Computed values

At the r²SCAN level, orthorhombic Sr3Cu9Si2 (No. 71) shows an E_form of -0.1 eV/atom. At the r²SCAN level, tetragonal TiIr (No. 123) shows a reflectance at 450 nm of 55 %, a reflectance at 550 nm of 55 %, a reflectance at 633 nm of 54 % and a reflectance at 650 nm of 54 %. Measurements on CsPbI3 (phase not stated) find a refractive index of 2.46 (at 435 nm). At the r2SCAN shifted to the HSE06 gap+SOC level, yellow-phase CsPbI3 shows a n_∞ of 2.26, an ε_∞ of 5.09, a refractive index at 589 nm of 2.48, a birefringence in the long-wavelength limit of 0.074, a Δn at 589 nm of 0.117 and a threshold energy for direct absorption of 1 per micrometer of 2.54 eV. According to r²SCAN, orthorhombic LiBa2Al(CN2)4 (No. 19) has a mean Li Bader volume of 3.3 Å3, a mean Ba Bader volume of 25.5 Å3, a mean Al Bader volume of 3.9 Å3, a mean C Bader volume of 7.0 Å3 and a mean N Bader volume of 19.4 Å3.